DFT results

With RPBE//rev-vdW-DF2, we obtain for CH3CH2OH* → CH3CH2O* + H* on ethylbenzene-precovered Mo(110) (1.7 molecules/nm²) (1.75 nm² cell, PhEt: ethylbenzene) (remark: the search may have missed a lower arrangement of the layer; any barrier to entering the layer is left out) a TS energy vs. gas-phase reactant of 0.49 eV.
With RPBE//rev-vdW-DF2, we obtain for the reaction Al(CH3)2Cl* → Al(CH3)2* + Cl* on Al/Co-terminated CoAl(110) precovered with 6.6 CO per nm² (0.91 nm² cell) (remark: any barrier to entering the layer is left out) a TS energy vs. gas-phase reactant of 1.00 eV.
Calculations on the surface reaction SiCl4* → SiCl3* + Cl* over CoSi(100) (Co/Si termination) at an acac coverage of 2.6 per nm² (1.56 nm² cell, acac: acetylacetonate) with RPBE//rev-vdW-DF2 yield a TS energy vs. gas-phase reactant of 2.26 eV.
Calculations on the reaction H2O2* → OOH* + H* on Rh(111) precovered with 1.3 hfac per nm² (1.57 nm² cell, hfac: hexafluoroacetylacetonate) with r²SCAN+rVV10//rev-vdW-DF2 (remark: the same calculation in rev-vdW-DF2 missed its lab check on clean surfaces' barriers; any barrier to entering the layer is left out; only an estimate, as no saddle converged; the slab's lower magnetic state isn't used; a reactant or product has no intact minimum) yield a TS energy vs. gas-phase reactant of -0.31 eV.
With optB88-vdW//rev-vdW-DF2, we obtain for the reaction AlH3(N(CH3)3)* → AlH2(N(CH3)3)* + H* on Al-terminated Al3Ta(110) precovered with 7.2 Cl per nm² (cell cross-section 1.4 nm^2) (remark: the same calculation in rev-vdW-DF2 missed its lab check on clean surfaces' barriers; the layer has a lower arrangement that the search missed; the surface itself rearranges; may include a further rebuilding of the surface) a TS energy vs. gas-phase reactant of -1.53 eV.
Calculations on the reaction Mo((CH3)3CN)2(N(CH3)2)2* → Mo((CH3)3CN)2(N(CH3)2)* + N(CH3)2* on Si-terminated tetragonal MoSi2(112) precovered with 4.8 Cl per nm² (1.65 nm² cell) with RPBE//rev-vdW-DF2 (remark: the surface itself rearranges; the layer rearranges into a higher form than its reference, and a lower one may exist; any barrier to entering the layer is left out) yield a TS energy vs. gas-phase reactant of 4.22 eV.
With rev-vdW-DF2, we obtain for the reaction Ir(MeCp)(chd)* → Ir(cyclo[CH2CHCHCHCHCH])(MeCp)* + H* on Ir(111) precovered with 5.6 CO per nm² (1.61 nm² cell, chd: 1,3-cyclohexadiene) (remark: this method missed its lab check on clean surfaces' barriers; any barrier to entering the layer is left out) a TS energy vs. gas-phase reactant of -0.88 eV.
Calculations on dissociation of adsorbed SiH2I2 into SiH2I* and I* on Si-terminated WSi2(112) (tetragonal phase) bearing 9.6 CO per nm² (cell cross-section 1.24 nm^2) with optB88-vdW//rev-vdW-DF2 (remark: the same calculation in rev-vdW-DF2 missed its lab check on clean surfaces' barriers; the layer has a lower arrangement that the search missed; the barrier may be too high, as the path starts above the reactants' lowest state; the surface itself rearranges; counts from the reactant's rearranged layer; the top may be too high, as its layer is in a higher form than the reactant's; the search may have missed a lower arrangement of the layer; may include a further rebuilding of the surface; the layer is metastable; only an estimate, as no saddle converged) yield a TS energy vs. gas-phase reactant of 1.07 eV.
Calculations on the RuO4* → RuO3* + O* reaction on N(CH3)2-precovered (4.1 N(CH3)2/nm²) RuSi(110) of CsCl type with Ru/Si termination (cell cross-section 0.97 nm^2) with rev-vdW-DF2 (remark: this method missed its lab check on clean surfaces' barriers; the surface itself rearranges; the layer rearranges into a higher form than its reference, and a lower one may exist; only an estimate, as no saddle converged) yield a TS energy vs. gas-phase reactant of -2.96 eV and an E_TS(covered) − E_TS(clean), both relative to the gas phase of 0.89 eV.
Calculations on the reaction Ru(Me-amd)2(CO)2* → Ru(CH3NC(CH3)NCH2)(Me-amd)(CO)2* + H* on Ru(0001) precovered with 23.9 B per nm² (1.59 nm² cell, Me-amd: N,N'-dimethylacetamidinate) with optB88-vdW//rev-vdW-DF2 (remark: the same calculation in rev-vdW-DF2 missed its lab check on clean surfaces' barriers; the saddle has no imaginary mode on a rigid slab; the surface itself rearranges; the search may have missed a lower arrangement of the layer) yield a TS energy vs. gas-phase reactant of -2.03 eV.
With RPBE//rev-vdW-DF2, we obtain for the reaction CoCp(CO)2* → Co(CO)2* + (Cp)* on Si-terminated CoSi2(111) precovered with 8.1 H per nm² (cell cross-section 1.49 nm^2) (remark: the layer has a lower arrangement that the search missed; DFT didn't follow the whole path) a TS energy vs. gas-phase reactant of 0.91 eV.
With rev-vdW-DF2, we obtain for *AlH(CH3)2 decomposition to *AlH(CH3) + *CH3 over the Al-terminated (110) facet of Al3Ti already covered by 6.4 I adatoms per nm² (cell cross-section 1.4 nm^2) (remark: this method missed its lab check on clean surfaces' barriers; the layer has a lower arrangement that the search missed; the surface itself rearranges; counts from the reactant's rearranged layer; any barrier to entering the layer is left out) a TS energy vs. gas-phase reactant of -0.42 eV.
With RPBE//rev-vdW-DF2, we obtain for the reaction Cu(P(CH3)3)(acac)* → Cu(CH3C(O)CHC(CH2)O)(P(CH3)3)* + H* on Al-terminated θ-CuAl2(001) precovered with 2.7 CH3CH(CH2)CH3 per nm² (1.83 nm² cell, acac: acetylacetonate) (remark: the surface itself rearranges; the layer rearranges into a higher form than its reference, and a lower one may exist; the search may have missed a lower arrangement of the layer) a TS energy vs. gas-phase reactant of 1.68 eV and an E_TS(covered) − E_TS(clean), both relative to the gas phase of 1.67 eV.
Calculations on the reaction NiCp(NO)* → Ni(Cp)* + NO* on Al/Ni-terminated NiAl(110) precovered with 3.0 (Cp) per nm² (cell cross-section 1.64 nm^2) with rev-vdW-DF2 (remark: this method missed its lab check on clean surfaces' barriers; any barrier to entering the layer is left out) yield a TS energy vs. gas-phase reactant of -0.67 eV.
Calculations on the reaction Ni(CO)4* → Ni(CO)3* + CO* on Si-terminated NiSi2(111) whose surface already holds 5.2 CH3 per nm² (cell cross-section 1.15 nm^2) with r²SCAN+rVV10//rev-vdW-DF2 (remark: the same calculation in rev-vdW-DF2 missed its lab check on clean surfaces' barriers; any barrier to entering the layer is left out) yield a TS energy vs. gas-phase reactant of -0.06 eV.
Calculations on the reaction TiCpCl3* → TiCl3* + (Cp)* on Si-terminated C54-TiSi2(111) precovered with 7.3 CH3 per nm² (cell cross-section 1.36 nm^2) with rev-vdW-DF2 (remark: this method missed its lab check on clean surfaces' barriers; the surface itself rearranges; counts from the reactant's rearranged layer; the top may be too high, as its layer is in a higher form than the reactant's; may include a further rebuilding of the surface; only an estimate, as no saddle converged) yield a TS energy vs. gas-phase reactant of 2.46 eV and an E_TS(covered) − E_TS(clean), both relative to the gas phase of 2.13 eV.
Calculations on the reaction H2* → 2 H* on Si-terminated TaSi2(10-12) precovered with 15.7 H per nm² (cell cross-section 1.53 nm^2) with rev-vdW-DF2 (remark: this method missed its lab check on clean surfaces' barriers; the layer has a lower arrangement that the search missed; the surface itself rearranges; counts from the reactant's rearranged layer; the search may have missed a lower arrangement of the layer; DFT didn't follow the whole path) yield a TS energy vs. gas-phase reactant of 0.96 eV.
With RPBE//rev-vdW-DF2, we obtain for the HfSi(210) surface reaction SiF2I2* → SiFI2* + F* (Si-terminated slab, cell edges b < c < a) (remark: it probably has a faster way to split) a TS energy vs. gas-phase reactant of 0.06 eV.
With optB88-vdW//rev-vdW-DF2, we obtain for the MoI4* → MoI3* + I* step on Si-terminated Mo3Si(110) at a CH3 precoverage of 7.4 nm⁻² (cell cross-section 1.35 nm^2) (remark: the same calculation in rev-vdW-DF2 missed its lab check on clean surfaces' barriers; the layer has a lower arrangement that the search missed; the layer rearranges into a higher form than its reference, and a lower one may exist; any barrier to entering the layer is left out; only an estimate, as no saddle converged) a TS energy vs. gas-phase reactant of 0.01 eV.
Calculations on Cl elimination from adsorbed SiH2Cl2 to adsorbed SiH2Cl on Si-terminated NbSi2(10-12) already carrying 9.1 Cl/nm² (cell cross-section 1.53 nm^2) with r²SCAN+rVV10//rev-vdW-DF2 (remark: the same calculation in rev-vdW-DF2 missed its lab check on clean surfaces' barriers; the layer has a lower arrangement that the search missed; the surface itself rearranges; counts from the reactant's rearranged layer; the top may be too high, as its layer is in a higher form than the reactant's; the search may have missed a lower arrangement of the layer; may include a further rebuilding of the surface; any barrier to entering the layer is left out; only an estimate, as no saddle converged) yield a TS energy vs. gas-phase reactant of 1.60 eV.
Calculations on the reaction Ni(Me-amd)2* → Ni(Me-amd)* + Me-amd* on Ni/Si-terminated NiSi(111) precovered with 2.6 Si per nm² (1.54 nm² cell, Me-amd: N,N'-dimethylacetamidinate) with rev-vdW-DF2 (remark: this method missed its lab check on clean surfaces' barriers) yield a TS energy vs. gas-phase reactant of -4.20 eV and an E_TS(covered) − E_TS(clean), both relative to the gas phase of 0.47 eV.
Calculations on the reaction SiH3Cl* → SiH3* + Cl* on Ni-terminated δ-Ni2Si(100) (axes b < a < c) precovered with 2.9 PF3 per nm² (cell cross-section 1.05 nm^2) with rev-vdW-DF2 (remark: this method missed its lab check on clean surfaces' barriers; the barrier may be too high, as the path starts above the reactants' lowest state; the layer rearranges into a higher form than its reference, and a lower one may exist) yield a TS energy vs. gas-phase reactant of -0.97 eV and an E_TS(covered) − E_TS(clean), both relative to the gas phase of 0.26 eV.
Calculations on the reaction IrF6* → IrF5* + F* on Si-terminated IrSi(011) (axes b < a < c) precovered with 7.6 CH3 per nm² (cell cross-section 1.57 nm^2) with rev-vdW-DF2 (remark: this method missed its lab check on clean surfaces' barriers; the layer rearranges into a higher form than its reference, and a lower one may exist; any barrier to entering the layer is left out) yield a TS energy vs. gas-phase reactant of -2.75 eV.
With RPBE//rev-vdW-DF2, we obtain for the reaction AlH(CH3)2* → AlH(CH3)* + CH3* on Al-terminated γ-TiAl(110) precovered with 8.8 Cl per nm² (cell cross-section 1.37 nm^2) (remark: the layer has a lower arrangement that the search missed; the surface itself rearranges; counts from the reactant's rearranged layer; the top may be too high, as its layer is in a higher form than the reactant's; the search may have missed a lower arrangement of the layer; may include a further rebuilding of the surface; the layer is metastable) a TS energy vs. gas-phase reactant of 0.59 eV.
With r²SCAN+rVV10//rev-vdW-DF2, we obtain for the reaction Al(CH3)2Cl* → Al(CH3)Cl* + CH3* on Al-terminated RuAl(100) precovered with 2.5 acac per nm² (1.61 nm² cell, acac: acetylacetonate) (remark: the same calculation in rev-vdW-DF2 missed its lab check on clean surfaces' barriers; the saddle has no imaginary mode on a rigid slab; any barrier to entering the layer is left out) a TS energy vs. gas-phase reactant of -1.00 eV.